Q: What does HSE06 give for KN₃H (P1, #1)?
A: The lowest zone-centre optical mode frequency is 30 cm⁻¹ and the highest zone-centre vibrational frequency including the LO shift is 3577 cm⁻¹.

Q: What does r²SCAN give for LuRuSi3 (Cmmm)?
A: The shear modulus of elasticity is 52 GPa and the Young modulus is 137 GPa.

Task: estimate the HSE06 result for monocalcium aluminate (Fd3̄m, #227).
Answer: calculated minimum direct band gap 6.29 eV

Q: What does Boltzmann transport in two models of scattering (r2SCAN's bands fitted to HSE06's, with spin-orbit coupling) give for La₂ScCu₃Sb₄ (I4̄2d, #122) (temperature: 300, bands: hse06, doping: 20)?
A: The two-signed S(300 K) is -15 μV/K.